Ag1 F9 Xe1 (space group I4/m) by r2SCAN+D4 => net magnetization 0.00 μB/atom